DFT results

1. Ti2CO (R-3m): r2SCAN meta-GGA share of sunlight that a flat surface absorbs 39 %, plasmonic quality −ε1/ε2 at 633 nm 0.11, reflectance at 633 nm 58 %, transmittance of daylight through a film 10 nm thick 41 %, contrast of the reflectance between polarisations at 633 nm 10 points, ratio of the second-greatest to the greatest of the three principal plasma energies 1